With hybrid DFT (HSE06), we obtain for Co₂PtPdSi₂ (P4mm) (+0.75% [110] uniaxial strain) a calculated energy band gap of 0.00 eV.